Computed values

MnCo2Al (space group Pm-3m) / mBEEF / spin polarization ratio near the Fermi energy 30.77 % / largest on-site spin moment 3.307 μ_B
IrMn7 (space group Fm-3m), +1% uniaxial strain parallel to [001] / GGA-PBEsol (remark: doubtful) / spin polarization ratio near the Fermi energy 6.46 %
Mn6NiBi2 (space group P-62m) / HSE06 hybrid DFT (remark: doubtful) / spin polarization ratio near the Fermi energy 20.38 %
Gd2Au2In (space group P4/mbm) / GGA-PBEsol (remark: doubtful) / spin polarization ratio near the Fermi energy -19.74 %
CeYAg4In2 (space group P4/mmm) / GGA-PBEsol / spin polarization ratio near the Fermi energy 66.37 %
BaSrFe2O6 (space group P4/mmm), +2.25% shear strain between [001] and [100] / vdW-DF (remark: doubtful) / spin polarization ratio near the Fermi energy -24.60 %
PbSrCrSnO6 (space group F-43m), on the lattice of BaSrCrSnO6 / GGA-PBEsol / spin polarization ratio near the Fermi energy 100 % / largest on-site spin moment 1.927 μ_B
V2FeCu5 (space group P-4m2) / GGA-PBEsol / spin polarization ratio near the Fermi energy 5.88 % / largest on-site spin moment 1.521 μ_B
ordered GdCuAl0.5Ga2.5 (space group Amm2) / GGA-PBEsol (remark: doubtful) / spin polarization ratio near the Fermi energy -21.97 %
Cr5AlSi4 (space group P4/mmm) / r2SCAN meta-GGA (remark: doubtful) / spin polarization ratio near the Fermi energy -69.48 %
MoSn2S2Se4 (space group C2/m) / r2SCAN+rVV10 (remark: doubtful) / spin polarization ratio near the Fermi energy 59.73 %
Pb2CoPO6 (space group Fm-3m) / r2SCAN meta-GGA / spin polarization ratio near the Fermi energy -94.33 % / largest on-site spin moment 2.883 μ_B
CmPt2 (space group Fd-3m) / GGA-PBEsol (remark: doubtful) / spin polarization ratio near the Fermi energy -5.76 %
CoAg3Al3 (space group R3m) / v2-sregTM (remark: doubtful) / spin polarization ratio near the Fermi energy -11.06 %
FePt6Ni (space group P4/mmm), biaxially strained by +2% in the (001) plane, cell otherwise fixed / SCAN+rVV10 (remark: doubtful) / spin polarization ratio near the Fermi energy -18.27 %
BaFe2SnO6 (space group P4/mmm) / rSCAN / spin polarization ratio near the Fermi energy 35.33 % / largest on-site spin moment 3.408 μ_B